DFT results

| Crystal | Space group | Case | Theory | Calculated Eg^dir [eV] |
|---|---|---|---|---|
| TiSiC2 | No. 156 | +1% (0001) biaxial strain | HSE06+D3(BJ) | 2.038 |